Relaxed structures from a DFT study of the aqueous equilibrium [Hf(C2H3O2)(OH)5]²⁻ + C2H4O2 ⇌ [Hf(C2H3O2)2(OH)4]²⁻ + H2O; ligand, in any protonation state: acetate

They can include metastable forms and fragments. Learned potentials proposed many of the starting structures.

A dissolved species (4 C, 10 H, 1 Hf and 8 O atoms, charge -2, singlet), relaxed in B3LYP-D4 in a continuum of water:
23
pbc="F F F"
Hf 0.428 -0.592 -1.404
O -1.369 -0.128 -0.153
C -2.637 -0.315 -0.232
C -3.455 0.193 0.938
O -3.197 -0.879 -1.198
H -4.527 0.011 0.791
H -3.276 1.272 1.068
H -3.119 -0.306 1.861
O 1.883 -0.949 1.958
C 1.982 0.173 1.416
C 2.683 1.311 2.13
O 1.516 0.45 0.25
H 3.066 0.998 3.109
H 3.513 1.678 1.507
H 1.979 2.148 2.259
O 0.713 -2.274 -0.234
O -0.889 -1.429 -2.721
O 2.097 -1.019 -2.531
O 0.277 1.356 -2.137
H 1.12 -2.056 0.628
H -1.807 -1.352 -2.384
H 2.356 -0.408 -3.234
H 0.662 2.116 -1.684

A dissolved species (4 C, 10 H, 1 Hf and 8 O atoms, charge -2, singlet), relaxed in B3LYP-D4 in a continuum of water:
23
pbc="F F F"
Hf -0.273 -1.798 0.151
O 0.712 -0.557 1.674
C 1.509 0.41 1.961
C 1.77 1.443 0.883
O 2.037 0.528 3.085
H 1.971 0.954 -0.08
H 0.863 2.055 0.756
H 2.605 2.1 1.158
O -2.26 1.269 0.159
C -1.426 1.147 -0.764
C -1.222 2.263 -1.767
O -0.685 0.109 -0.927
H -1.951 3.072 -1.625
H -1.297 1.865 -2.79
H -0.203 2.666 -1.647
O 0.21 -3.451 1.27
O -1.23 -2.906 -1.296
O -2.058 -1.388 1.119
O 1.51 -1.74 -0.927
H 0.679 -3.362 2.111
H -0.722 -3.246 -2.046
H -2.351 -0.471 0.953
H 1.812 -0.96 -1.41

A dissolved species (4 C, 10 H, 1 Hf and 8 O atoms, charge -2, singlet), relaxed in B3LYP-D4 in a continuum of water:
23
pbc="F F F"
Hf -0.215 1.019 0.037
O -1.11 -0.499 -1.322
C -1.066 -1.041 -2.483
C 0.133 -0.739 -3.362
O -1.958 -1.817 -2.892
H 0.328 0.343 -3.386
H 1.022 -1.22 -2.925
H -0.016 -1.12 -4.38
O -0.144 -1.103 1.211
C 0.385 -0.594 2.244
C 0.68 -1.43 3.458
O 0.633 0.652 2.245
H 0.746 -2.495 3.201
H -0.146 -1.294 4.176
H 1.606 -1.092 3.945
O 1.665 0.385 -0.58
O -0.816 2.184 -1.582
O -2.052 1.119 1.004
O 0.525 2.88 0.619
H 0.95 2.862 1.487
H -0.587 3.117 -1.476
H -2.382 0.419 1.582
H 1.817 -0.537 -0.822

A dissolved species (4 C, 10 H, 1 Hf and 8 O atoms, charge -2, singlet), relaxed in B3LYP-D4 in a continuum of water:
23
pbc="F F F"
Hf 0.377 0.102 -1.255
O -1.617 0.214 -0.235
C -2.314 -0.49 0.584
C -3.662 0.087 0.963
O -1.938 -1.584 1.06
H -4.208 -0.574 1.649
H -4.259 0.251 0.052
H -3.516 1.071 1.437
O 1.861 1.619 2.597
C 1.971 0.924 1.568
C 3.1 -0.076 1.428
O 1.146 1.02 0.583
H 3.753 -0.067 2.31
H 2.679 -1.083 1.287
H 3.687 0.155 0.526
O 0.493 -1.752 -0.344
O -0.441 -0.698 -2.973
O 2.295 0.144 -1.984
O -0.155 2.014 -1.885
H -0.278 -1.925 0.232
H -0.462 -1.66 -3.068
H 2.471 -0.138 -2.892
H -0.984 2.444 -1.641

A dissolved species (4 C, 10 H, 1 Hf and 8 O atoms, charge -2, singlet), relaxed in B3LYP-D4 in a continuum of water:
23
pbc="F F F"
Hf -0.842 -1.337 -0.9
O 1.272 1.568 -1.582
C 0.143 1.796 -1.098
C -0.256 3.203 -0.705
O -0.744 0.888 -0.892
H -0.435 3.234 0.382
H -1.203 3.471 -1.197
H 0.521 3.932 -0.968
O -0.603 -0.228 2.566
C 0.469 -0.568 2.02
C 1.786 -0.407 2.75
O 0.545 -1.057 0.834
H 2.412 0.318 2.204
H 1.638 -0.058 3.779
H 2.329 -1.365 2.754
O 0.847 -1.206 -2.108
O -2.26 -1.288 -2.385
O -2.346 -1.177 0.521
O -0.625 -3.374 -0.765
H -1.995 -1.381 -3.31
H 1.214 -0.302 -2.1
H 0.13 -3.822 -1.169
H -1.996 -0.839 1.368

A dissolved species (4 C, 10 H, 1 Hf and 8 O atoms, charge -2, singlet), relaxed in B3LYP-D4 in a continuum of water:
23
pbc="F F F"
Hf -0.442 -0.04 1.488
O -2.386 -0.273 -1.61
C -1.688 -1.263 -1.307
C -1.653 -2.482 -2.206
O -0.958 -1.329 -0.249
H -1.892 -3.382 -1.619
H -0.63 -2.61 -2.596
H -2.354 -2.385 -3.044
O 0.958 0.902 0.017
C 1.83 1.844 0.028
C 2.498 2.142 -1.298
O 2.13 2.501 1.05
H 1.734 2.461 -2.024
H 2.958 1.223 -1.693
H 3.26 2.926 -1.199
O 0.322 1.289 2.834
O 1.007 -1.543 1.73
O -1.743 -0.911 2.821
O -1.933 1.209 0.762
H -2.269 0.896 -0.101
H 1.011 1.847 2.414
H -1.429 -1.631 3.385
H 1.67 -1.39 2.418

A dissolved species (4 C, 10 H, 1 Hf and 8 O atoms, charge -2, singlet), relaxed in B3LYP-D4 in a continuum of water:
23
pbc="F F F"
Hf 0.096 -1.165 -0.62
O -0.639 -0.533 1.351
C -0.335 -0.323 2.585
C 0.907 -1.008 3.117
O -1.024 0.406 3.325
H 1.061 -0.787 4.181
H 0.82 -2.095 2.97
H 1.781 -0.674 2.538
O 0.943 2.402 -0.588
C -0.119 2.088 -1.169
C -0.988 3.153 -1.805
O -0.548 0.881 -1.275
H -1.092 2.943 -2.882
H -0.566 4.156 -1.665
H -1.998 3.111 -1.368
O 0.755 -1.675 -2.508
O 0.549 -2.981 0.223
O -1.883 -1.627 -1.08
O 1.896 -0.229 -0.226
H 0.145 -2.133 -3.101
H 0.934 -3.681 -0.321
H -2.512 -0.975 -1.416
H 1.817 0.745 -0.267

A dissolved species (4 C, 10 H, 1 Hf and 8 O atoms, charge -2, singlet), relaxed in B3LYP-D4 in a continuum of water:
23
pbc="F F F"
Hf 0.098 -1.339 -0.066
O 0.263 1.805 -1.935
C -0.873 1.311 -1.772
C -2.098 2.001 -2.336
O -1.093 0.214 -1.139
H -2.82 2.191 -1.526
H -1.838 2.945 -2.831
H -2.591 1.33 -3.058
O -0.252 1.504 3.28
C 0.393 0.778 2.498
C 1.905 0.723 2.565
O -0.184 0.052 1.604
H 2.324 1.074 1.61
H 2.291 1.34 3.387
H 2.232 -0.32 2.693
O -1.714 -2.154 0.579
O 1.745 -0.315 -0.789
O 1.345 -2.524 1.056
O -0.032 -2.574 -1.72
H -2.214 -2.766 0.024
H 1.478 0.506 -1.248
H 0.993 -3.287 1.533
H 0.644 -2.496 -2.407

A dissolved species with 12 outer waters (4 C, 34 H, 1 Hf and 20 O atoms, charge -2, singlet), relaxed in B3LYP-D4 in a continuum of water:
59
pbc="F F F"
Hf 0.551 -0.146 0.335
O -1.305 0.281 1.502
C -2.555 0.02 1.352
C -3.482 0.573 2.408
O -3.008 -0.643 0.391
H -4.507 0.205 2.275
H -3.478 1.673 2.341
H -3.11 0.307 3.409
O 1.818 -0.29 3.725
C 1.922 0.814 3.159
C 2.463 2.011 3.904
O 1.579 1.016 1.926
H 2.761 1.741 4.924
H 3.325 2.429 3.361
H 1.69 2.795 3.939
O 0.896 -1.759 1.612
O -0.624 -1.299 -0.908
O 2.188 -0.339 -0.834
O 0.025 1.7 -0.55
H 1.245 -1.449 2.477
H -1.564 -1.204 -0.64
H 2.239 -0.002 -1.754
H -0.465 2.332 -0.004
O -1.259 -3.449 1.853
H -1.199 -3.821 0.953
H -0.512 -2.8 1.856
O -0.963 3.176 2.08
H -0.047 3.418 1.839
H -0.984 2.2 2.054
O -0.343 -4.021 -0.918
H 0.508 -4.149 -0.448
H -0.433 -3.035 -0.963
O 1.782 3.1 -1.923
H 1.093 2.583 -1.406
H 1.287 3.806 -2.365
O 4.036 -2.329 -0.504
H 3.471 -3.016 -0.094
H 3.404 -1.579 -0.64
O -1.404 1.727 -2.854
H -0.908 1.758 -1.994
H -1.017 0.935 -3.284
O 1.815 3.688 1.145
H 1.83 2.726 1.355
H 1.835 3.715 0.172
O -3.02 -1.47 -4.12
H -3.206 -2.372 -3.822
H -3.334 -0.886 -3.384
O -3.692 0.357 -2.165
H -2.908 0.923 -2.378
H -3.502 0.011 -1.269
O -0.34 -0.807 -3.555
H -1.207 -1.101 -3.913
H -0.413 -1.013 -2.584
O 2.036 -3.956 0.647
H 2.155 -4.603 1.358
H 1.633 -3.147 1.082
O 2.082 0.723 -3.464
H 1.921 1.609 -3.074
H 1.2 0.333 -3.624

A dissolved species with 12 outer waters (4 C, 34 H, 1 Hf and 20 O atoms, charge -2, singlet), relaxed in B3LYP-D4 in a continuum of water:
59
pbc="F F F"
Hf -0.124 -0.184 0.317
O -1.928 0.387 1.447
C -3.189 0.16 1.386
C -4.044 0.851 2.421
O -3.711 -0.576 0.515
H -5.08 0.494 2.39
H -4.026 1.935 2.222
H -3.618 0.696 3.423
O 0.681 -0.785 3.795
C 1.178 0.244 3.303
C 2.052 1.158 4.131
O 0.999 0.602 2.07
H 2.096 0.827 5.176
H 3.068 1.166 3.706
H 1.67 2.188 4.078
O -0.051 -1.954 1.376
O -1.473 -0.848 -1.103
O 1.48 -0.691 -0.876
O -0.05 1.832 -0.312
H 0.145 -1.821 2.325
H -2.36 -0.919 -0.682
H 1.388 -0.537 -1.841
H 0.674 2.386 0.027
O 1.848 -3.334 -1.43
H 0.949 -3.48 -1.791
H 1.779 -2.407 -1.086
O -2.601 1.108 -2.75
H -2.72 1.797 -2.058
H -2.178 0.37 -2.25
O -2.475 2.959 -0.619
H -1.554 2.612 -0.452
H -2.347 3.859 -0.952
O 0.032 2.097 -3.018
H -0.905 1.847 -3.172
H 0.091 2.035 -2.027
O -1.23 -4.173 0.451
H -0.77 -3.382 0.849
H -1.148 -4.017 -0.513
O 3.753 0.752 -0.586
H 2.935 0.192 -0.687
H 3.991 1.008 -1.49
O 2.512 2.65 1.003
H 3.035 2.084 0.385
H 1.99 1.983 1.507
O -0.874 -3.22 -2.186
H -1.128 -2.31 -1.856
H -1.419 -3.39 -2.967
O -3.856 -3.392 0.907
H -2.929 -3.694 0.747
H -3.817 -2.423 0.782
O 3.243 -2.238 -3.619
H 2.819 -2.728 -2.877
H 2.661 -1.461 -3.723
O 1.162 -0.265 -3.669
H 0.403 -0.825 -3.894
H 0.772 0.636 -3.497
O 4.125 3.953 2.798
H 3.558 3.491 2.131
H 4.516 4.696 2.314

A dissolved species with 12 outer waters (4 C, 34 H, 1 Hf and 20 O atoms, charge -2, singlet), relaxed in B3LYP-D4 in a continuum of water:
59
pbc="F F F"
Hf 0.105 0.419 0.282
O -0.714 -0.858 -1.272
C -0.697 -1.575 -2.324
C 0.176 -1.128 -3.472
O -1.38 -2.627 -2.416
H -0.106 -0.108 -3.771
H 1.221 -1.087 -3.132
H 0.092 -1.807 -4.33
O 0.067 -1.788 1.208
C 0.579 -1.435 2.312
C 0.852 -2.427 3.399
O 0.822 -0.196 2.468
H -0.056 -2.506 4.019
H 1.678 -2.089 4.039
H 1.066 -3.418 2.976
O 1.979 -0.232 -0.345
O -0.351 1.828 -1.215
O -1.783 0.46 1.151
O 0.878 2.185 1.137
H 1.2 2.068 2.042
H -0.378 2.749 -0.914
H -2.172 -0.335 1.568
H 2.122 -1.16 -0.623
O 2.178 1.669 -2.415
H 1.233 1.853 -2.208
H 2.335 0.912 -1.805
O 3.349 0.725 3.301
H 2.447 0.379 3.137
H 3.714 0.832 2.391
O -0.655 4.296 0.682
H -0.016 3.57 0.936
H -0.229 5.125 0.947
O 2.926 3.36 -0.248
H 2.782 2.923 -1.115
H 2.174 3.003 0.291
O -3.598 -2.301 -0.706
H -3.728 -1.327 -0.809
H -2.802 -2.493 -1.253
O 2.368 -2.946 -1.176
H 2.34 -2.915 -2.144
H 1.533 -3.406 -0.918
O -2.381 1.497 -2.895
H -1.593 1.648 -2.293
H -2.667 2.383 -3.163
O -0.048 -4.059 -0.284
H -0.067 -3.326 0.374
H -0.632 -3.738 -0.999
O -3.026 -1.992 1.982
H -3.892 -1.872 2.398
H -3.229 -2.188 1.033
O -3.802 0.461 -0.736
H -3.079 0.542 -0.065
H -3.401 0.831 -1.556
O -2.763 2.886 1.948
H -2.101 3.494 1.557
H -2.431 1.989 1.691
O 4.186 0.944 0.649
H 3.973 1.867 0.397
H 3.406 0.442 0.283

A dissolved species with 12 outer waters (4 C, 34 H, 1 Hf and 20 O atoms, charge -2, singlet), relaxed in B3LYP-D4 in a continuum of water:
59
pbc="F F F"
Hf 0.137 0.543 -0.2
O -0.845 -1.084 -1.385
C -0.899 -1.537 -2.59
C 0.379 -1.55 -3.395
O -1.96 -1.973 -3.087
H 0.755 -0.522 -3.5
H 1.148 -2.121 -2.856
H 0.216 -1.988 -4.388
O 0.207 -1.455 1.109
C 0.794 -0.905 2.092
C 1.171 -1.7 3.302
O 1.048 0.335 1.991
H 1.873 -2.494 3.001
H 0.273 -2.191 3.704
H 1.632 -1.067 4.07
O 1.991 -0.113 -0.815
O -0.441 1.527 -1.945
O -1.685 0.728 0.838
O 0.753 2.474 0.278
H 1.174 2.561 1.145
H -0.102 2.429 -2.027
H -2.286 -0.03 0.728
H 2.303 -1.04 -0.819
O 2.918 -2.812 -0.877
H 2.146 -3.302 -0.504
H 3.628 -2.938 -0.23
O -4.232 -0.709 -2.102
H -3.895 0.22 -2.099
H -3.476 -1.217 -2.48
O 3.163 1.272 -2.749
H 4.118 1.152 -2.647
H 2.749 0.709 -2.027
O -2.776 -2.303 2.876
H -3.637 -2.59 3.214
H -2.922 -2.145 1.913
O 2.166 2.083 3.778
H 3.11 2.099 3.561
H 1.782 1.416 3.163
O 2.288 3.66 -1.593
H 1.712 3.264 -0.882
H 2.641 2.871 -2.067
O -3.14 1.846 -2.157
H -2.155 1.702 -2.126
H -3.332 2.251 -1.283
O -3.284 2.818 0.488
H -2.677 2.042 0.68
H -4.096 2.629 0.981
O -3.014 -1.829 0.173
H -2.185 -1.716 -0.347
H -3.689 -1.457 -0.435
O 4.4 4.841 -0.326
H 3.635 4.395 -0.775
H 4.642 4.242 0.395
O -1.94 0.317 3.558
H -2.25 -0.608 3.458
H -1.771 0.582 2.622
O 0.612 -3.938 0.143
H 0.738 -4.587 0.851
H 0.386 -3.092 0.601
